We ran LAK on Al3PdRh2Hf3 (P-62m) and found that its calculated E_gap is 0.00 eV.
When Rb2FeSe2 (Ibam) is calculated with HSE06 hybrid DFT, the maximum atom-resolved spin moment is 3.556 μ_B.
When ordered MoSSe0.5Te0.5 (P3m1) is calculated with rev-vdW-DF2, the volume is 20.1 Å3/atom.
We ran HSE06 hybrid DFT on cesium niobate (P4mm) and found that its density ρ is 5.032 g/cc, its average distance from each atom to its closest neighbor is 2.108 Å, its length of lattice vector a is 3.812 Å, its lattice constant c is 6.220 Å and its mean bond length between the Cs site and its 12 nearest neighbours is 3.336 Å.